Calculated properties

[harmonic transition-state theory on RPBE//rev-vdW-DF2] reaction CO* → C* + O* on Si-terminated C54-TiSi2(111) (remark: the surface itself rearranges; a much lower path may exist; only an estimate, as no saddle converged): log10(k1/s⁻¹), forward step, T = 200 °C = -2.1, log10(k1/s⁻¹), forward step, T = 300 °C = 0.4, log10(k1/s⁻¹), forward step, T = 400 °C = 2.1, log10 of the reverse rate constant in s⁻¹ at 300 °C, per site at unit coverages = -4.5, log₁₀ of the surface reaction probability per collision from the gas phase at 300 °C = -8.1
[harmonic transition-state theory on optB88-vdW//rev-vdW-DF2] elementary step SiF₃* → SiF₂* + F* on the Si-terminated (011) surface of PtSi (axes b < a < c) (remark: the same calculation in rev-vdW-DF2 missed its lab check on barriers): log10(k1/s⁻¹), forward step, T = 200 °C = 5.6, log10(k1/s⁻¹), forward step, T = 300 °C = 6.8, log10(k1/s⁻¹), forward step, T = 400 °C = 7.7, log10 of the reverse rate constant in s⁻¹ at 300 °C, per site at unit coverages = 6.2
[harmonic transition-state theory on r²SCAN+rVV10//rev-vdW-DF2] bond scission of adsorbed CH₂C(C)C(CH)CH₂ that gives CH₂C(C)C(C)CH₂* and H* on ruthenium (101̄5) (remark: the same calculation in rev-vdW-DF2 missed its lab check on barriers): log10(k1/s⁻¹), forward step, T = 200 °C = 10.0, log10(k1/s⁻¹), forward step, T = 300 °C = 10.6, log10(k1/s⁻¹), forward step, T = 400 °C = 11.0, log10 of the reverse rate constant in s⁻¹ at 300 °C, per site at unit coverages = 4.8
[harmonic transition-state theory on optB88-vdW//rev-vdW-DF2] the reaction NH3* → NH2* + H* on Mo(321) precovered with 9.0 C per nm², 1.11 nm² cell (remark: the same calculation in rev-vdW-DF2 missed its lab check on clean surfaces' barriers; the surface itself rearranges; the search may have missed a lower arrangement of the layer; may include a further rebuilding of the surface): log10(k1/s⁻¹), forward step, T = 200 °C = 3.3, log10(k1/s⁻¹), forward step, T = 300 °C = 4.8, log10(k1/s⁻¹), forward step, T = 400 °C = 5.9
[harmonic transition-state theory on RPBE//rev-vdW-DF2] the reaction RhF6* + H* → RhF5* + HF* on Si-terminated MnP-type RhSi(011) (axes b < a < c) (remark: only an estimate, as no saddle converged; further bonds break past the saddle): log₁₀(k1/s⁻¹), forward step, per site with θ = 1 for each adsorbed reactant, T = 200 °C = -3.4, log₁₀(k1/s⁻¹), forward step, per site with θ = 1 for each adsorbed reactant, T = 300 °C = -0.5, log₁₀(k1/s⁻¹), forward step, per site with θ = 1 for each adsorbed reactant, T = 400 °C = 1.6, log10 of the reverse rate constant in s⁻¹ at 300 °C, per site at unit coverages = -9.3
[harmonic transition-state theory on optB88-vdW//rev-vdW-DF2] reaction CHC* → CH* + C* on Si-terminated TiSi(210) (axes b < c < a) (remark: the same calculation in rev-vdW-DF2 missed its lab check on barriers; the surface itself rearranges): log10(k1/s⁻¹), forward step, T = 200 °C = 3.6, log10(k1/s⁻¹), forward step, T = 300 °C = 5.3, log10(k1/s⁻¹), forward step, T = 400 °C = 6.5, log10 of the reverse rate constant in s⁻¹ at 300 °C, per site at unit coverages = 8.7
[harmonic transition-state theory on RPBE//rev-vdW-DF2] the reaction IrCl(CO)3* + B* → Ir(CO)3* + BCl* on Ir(111): log₁₀(k1/s⁻¹), forward step, per site with θ = 1 for each adsorbed reactant, T = 200 °C = 6.8, log₁₀(k1/s⁻¹), forward step, per site with θ = 1 for each adsorbed reactant, T = 300 °C = 7.8, log₁₀(k1/s⁻¹), forward step, per site with θ = 1 for each adsorbed reactant, T = 400 °C = 8.5, log10 of the reverse rate constant in s⁻¹ at 300 °C, per site at unit coverages = -5.0
[harmonic transition-state theory on optB88-vdW//rev-vdW-DF2] CCCCC* → CCCC* + C* on Si-terminated NbSi₂(101̄2) (remark: the same calculation in rev-vdW-DF2 missed its lab check on barriers; the surface itself rearranges): log10(k1/s⁻¹), forward step, T = 200 °C = -1.1, log10(k1/s⁻¹), forward step, T = 300 °C = 1.3, log10(k1/s⁻¹), forward step, T = 400 °C = 3.0, log10 of the reverse rate constant in s⁻¹ at 300 °C, per site at unit coverages = -2.8
[harmonic transition-state theory on rev-vdW-DF2] reaction CH₂CHC(a) → CHCHC(a) + H(a) on Al-terminated γ-TiAl(110) (remark: this method missed its lab check on barriers): log10(k1/s⁻¹), forward step, T = 200 °C = 6.6, log10(k1/s⁻¹), forward step, T = 300 °C = 7.6, log10(k1/s⁻¹), forward step, T = 400 °C = 8.4, log10 of the reverse rate constant in s⁻¹ at 300 °C, per site at unit coverages = 3.2
[harmonic transition-state theory on rev-vdW-DF2] CH₃CHCH₂* → CH₃CCH₂* + H* on the Al-terminated θ-CuAl₂(001) surface (remark: this method missed its lab check on barriers): log10(k1/s⁻¹), forward step, T = 200 °C = 1.0, log10(k1/s⁻¹), forward step, T = 300 °C = 3.2, log10(k1/s⁻¹), forward step, T = 400 °C = 4.7, log10 of the reverse rate constant in s⁻¹ at 300 °C, per site at unit coverages = 3.2, log₁₀ of the surface reaction probability per collision from the gas phase at 300 °C = -5.1
[harmonic transition-state theory on r²SCAN+rVV10//rev-vdW-DF2] the reaction HCN* → CN* + H* on Si-terminated CoSi2(111) (remark: the same calculation in rev-vdW-DF2 missed its lab check on barriers): log10(k1/s⁻¹), forward step, T = 200 °C = 1.3, log10(k1/s⁻¹), forward step, T = 300 °C = 3.4, log10(k1/s⁻¹), forward step, T = 400 °C = 4.9, log10 of the reverse rate constant in s⁻¹ at 300 °C, per site at unit coverages = 4.1, log₁₀ of the surface reaction probability per collision from the gas phase at 300 °C = -0.2
[harmonic transition-state theory on optB88-vdW//rev-vdW-DF2] the reaction RhCp(CO)2* → Rh(cyclo[CCHCHCHCH])(CO)2* + H* on Rh(111) precovered with 1.9 (Cp) per nm², 1.57 nm² cell (remark: the same calculation in rev-vdW-DF2 missed its lab check on clean surfaces' barriers; may be too fast, as any rise to the separated fragments isn't counted): log10(k1/s⁻¹), forward step, T = 200 °C = 5.4, log10(k1/s⁻¹), forward step, T = 300 °C = 6.7, log10(k1/s⁻¹), forward step, T = 400 °C = 7.6, log10 of the reactive sticking coefficient at 300 °C, neglecting site blocking by the layer = 0.0